{"formula": "reaction NH3* + Cl* → NH2* + HCl* on Si-terminated NiSi2(111)", "xc": "r2SCAN+rVV10//rev-vdW-DF2", "remark": "the same calculation in rev-vdW-DF2 missed its lab check; a lower minimum lies just before the saddle; the top lies below the separated reactants or products", "E_act vs. separately adsorbed reactants [eV]": 1.21}